Calculated properties

Crystal & System & Theory & Remark & Solute segregation energy, referenced to a substitutional site in bulk Mo (negative values favour segregation) [eV] \\
\hline
Ru at the Σ11 (332) symmetric tilt grain boundary about [1-10] in bcc Mo & substituting for Mo 2.5 Å from the boundary plane, one solute atom per 0.93 nm² & r²SCAN & this method missed its lab check & -0.54 \\